{"formula": "gaseous AlH(SMe)", "case": "name: hydrido(methanethiolato)aluminium", "xc": "ωB97X-D3(BJ)", "Hirshfeld charge on the Al atom [e]": 0.30, "Hirshfeld charge on the lone H on the central Al [e]": -0.15, "Hirshfeld charge on the methanethiolato ligand [e]": -0.16, "Hirshfeld spin population on the Al atom": 0.78, "Hirshfeld spin population on the lone H on the central Al": 0.09, "Hirshfeld spin population on the methanethiolato ligand": 0.13}
{"formula": "gaseous AlMeI", "case": "name: iodo(methyl)aluminium", "xc": "ωB97X-D3(BJ)", "Hirshfeld charge on the Al atom [e]": 0.34, "Hirshfeld charge on the methyl ligand [e]": -0.16, "Hirshfeld charge on the I atom [e]": -0.18, "Hirshfeld spin population on the Al atom": 0.74, "Hirshfeld spin population on the methyl ligand": 0.14, "Hirshfeld spin population on the I atom": 0.12}
{"formula": "gaseous AlMe2I⁺", "case": "doublet, cation of: iododimethylaluminium", "xc": "ωB97X-D3(BJ)", "Hirshfeld charge on the Al atom [e]": 0.66, "Hirshfeld charge on each methyl ligand [e]": -0.06, "Hirshfeld charge on the I atom [e]": 0.45, "Hirshfeld spin population on the Al atom": 0.02, "Hirshfeld spin population on each methyl ligand": 0.03, "Hirshfeld spin population on the I atom": 0.93}
{"formula": "gaseous Al(NMe2)2⁻", "case": "singlet, anion of: bis(dimethylamido)aluminium", "xc": "ωB97X-D3(BJ)", "Hirshfeld charge on the Al atom [e]": -0.12, "Hirshfeld charge on each dimethylamido ligand [e]": -0.44}
{"formula": "gaseous AlF2Cl", "case": "name: chlorodifluoroaluminium", "xc": "ωB97X-D3(BJ)", "Hirshfeld charge on the Al atom [e]": 0.75, "Hirshfeld charge on each F atom [e]": -0.29, "Hirshfeld charge on the Cl atom [e]": -0.17}
{"formula": "gaseous AlH(NCO)⁺", "case": "singlet, cation of: hydrido(isocyanato)aluminium", "xc": "ωB97X-D3(BJ)", "Hirshfeld charge on the Al atom [e]": 1.09, "Hirshfeld charge on the H atom [e]": -0.02, "Hirshfeld charge on the isocyanato ligand [e]": -0.07}
{"formula": "gaseous AlH(OEt)⁻", "case": "singlet, anion of: ethoxohydridoaluminium", "xc": "ωB97X-D3(BJ)", "Hirshfeld charge on the Al atom [e]": -0.26, "Hirshfeld charge on the lone H on the central Al [e]": -0.27, "Hirshfeld charge on the ethoxo ligand [e]": -0.47}
{"formula": "gaseous AlH2(AsH3)⁺", "case": "singlet, cation of: (arsine)dihydridoaluminium", "xc": "ωB97X-D3(BJ)", "Hirshfeld charge on the Al atom [e]": 0.67, "Hirshfeld charge on each lone H on the central Al [e]": -0.10, "Hirshfeld charge on the arsine ligand [e]": 0.53}
{"formula": "gaseous AlH2(OEt)", "case": "name: ethoxodihydridoaluminium", "xc": "ωB97X-D3(BJ)", "Hirshfeld charge on the Al atom [e]": 0.56, "Hirshfeld charge on each lone H on the central Al [e]": -0.16, "Hirshfeld charge on the ethoxo ligand [e]": -0.25}
{"formula": "gaseous AlMe2(NEtMe)", "case": "name: (ethylmethylamido)dimethylaluminium", "xc": "ωB97X-D3(BJ)", "Hirshfeld charge on the Al atom [e]": 0.56, "Hirshfeld charge on each methyl ligand [e]": -0.19, "Hirshfeld charge on the ethylmethylamido ligand [e]": -0.18}
{"formula": "gaseous AlH(NH2)⁻", "case": "singlet, anion of: amidohydridoaluminium", "xc": "ωB97X-D3(BJ)", "Hirshfeld charge on the Al atom [e]": -0.36, "Hirshfeld charge on the lone H on the central Al [e]": -0.28, "Hirshfeld charge on the amido ligand [e]": -0.36}
{"formula": "gaseous AlOF", "case": "name: fluorooxoaluminium", "xc": "ωB97X-D3(BJ)", "Hirshfeld charge on the Al atom [e]": 0.84, "Hirshfeld charge on the O atom [e]": -0.57, "Hirshfeld charge on the F atom [e]": -0.27}
{"formula": "gaseous AlCl3(PH3)⁺", "case": "doublet, in loosely held pieces, cation of: trichloro(phosphine)aluminium", "xc": "ωB97X-D3(BJ)", "remark": "DFT may falsely share the charge between the ion's pieces", "Hirshfeld charge on the Al atom [e]": 0.61, "least positive Hirshfeld charge on one Cl atom [e]": -0.11, "most positive Hirshfeld charge on one Cl atom [e]": -0.03, "Hirshfeld spin population on the Al atom": 0.01, "lowest Hirshfeld spin population on one Cl atom": 0.00, "highest Hirshfeld spin population on one Cl atom": 0.21}
{"formula": "gaseous Al(OMe)3", "case": "name: trimethoxoaluminium", "xc": "ωB97X-D3(BJ)", "Hirshfeld charge on the Al atom [e]": 0.71, "Hirshfeld charge on each methoxo ligand [e]": -0.24}
{"formula": "gaseous AlMe(nBu)⁻", "case": "singlet, anion of: butyl(methyl)aluminium", "xc": "ωB97X-D3(BJ)", "Hirshfeld charge on the Al atom [e]": -0.17, "Hirshfeld charge on the methyl ligand [e]": -0.39, "Hirshfeld charge on the butyl ligand [e]": -0.44}
{"formula": "gaseous AlF3(NHMe2)⁺", "case": "doublet, in loosely held pieces, cation of: (dimethylamine)trifluoroaluminium", "xc": "ωB97X-D3(BJ)", "Hirshfeld charge on the Al atom [e]": 0.90, "least positive Hirshfeld charge on one F atom [e]": -0.27, "most positive Hirshfeld charge on one F atom [e]": -0.25, "Hirshfeld spin population on the Al atom": 0.00, "Hirshfeld spin population on each F atom": 0.00}
{"formula": "gaseous Al(vinyl)Cl⁺", "case": "singlet, cation of: chloro(vinyl)aluminium", "xc": "ωB97X-D3(BJ)", "Hirshfeld charge on the Al atom [e]": 0.93, "Hirshfeld charge on the vinyl ligand [e]": 0.10, "Hirshfeld charge on the Cl atom [e]": -0.03}
{"formula": "gaseous AlH2(nBu)", "case": "name: butyldihydridoaluminium", "xc": "ωB97X-D3(BJ)", "Hirshfeld charge on the Al atom [e]": 0.42, "Hirshfeld charge on each lone H on the central Al [e]": -0.18, "Hirshfeld charge on the butyl ligand [e]": -0.07}
{"formula": "gaseous AlMe2(iBu)⁺", "case": "doublet, cation of: isobutyldimethylaluminium", "xc": "ωB97X-D3(BJ)", "Hirshfeld charge on the Al atom [e]": 0.64, "Hirshfeld charge on each methyl ligand [e]": -0.07, "Hirshfeld charge on the isobutyl ligand [e]": 0.50, "Hirshfeld spin population on the Al atom": 0.13, "Hirshfeld spin population on each methyl ligand": 0.05, "Hirshfeld spin population on the isobutyl ligand": 0.77}
{"formula": "gaseous AlH3(NMe3)", "case": "name: trihydrido(trimethylamine)aluminium", "xc": "ωB97X-D3(BJ)", "Hirshfeld charge on the Al atom [e]": 0.25, "Hirshfeld charge on each lone H on the central Al [e]": -0.20, "Hirshfeld charge on the trimethylamine ligand [e]": 0.34}
{"formula": "gaseous Al(OEt)3", "case": "name: triethoxoaluminium", "xc": "ωB97X-D3(BJ)", "Hirshfeld charge on the Al atom [e]": 0.68, "Hirshfeld charge on each ethoxo ligand [e]": -0.23}
{"formula": "gaseous AlH(SMe)⁺", "case": "singlet, cation of: hydrido(methanethiolato)aluminium", "xc": "ωB97X-D3(BJ)", "Hirshfeld charge on the Al atom [e]": 0.90, "Hirshfeld charge on the lone H on the central Al [e]": -0.04, "Hirshfeld charge on the methanethiolato ligand [e]": 0.15}
{"formula": "gaseous AlMe3(CO)⁺", "case": "doublet, cation of: carbonyltrimethylaluminium", "xc": "ωB97X-D3(BJ)", "Hirshfeld charge on the Al atom [e]": 0.58, "least positive Hirshfeld charge on one methyl ligand [e]": -0.08, "most positive Hirshfeld charge on one methyl ligand [e]": 0.27, "Hirshfeld charge on the carbonyl ligand [e]": 0.29, "Hirshfeld spin population on the Al atom": 0.13, "lowest Hirshfeld spin population on one methyl ligand": 0.06}
{"formula": "gaseous AlCl2(NHMe)", "case": "name: dichloro(methylamido)aluminium", "xc": "ωB97X-D3(BJ)", "Hirshfeld charge on the Al atom [e]": 0.56, "Hirshfeld charge on each Cl atom [e]": -0.20, "Hirshfeld charge on the methylamido ligand [e]": -0.16}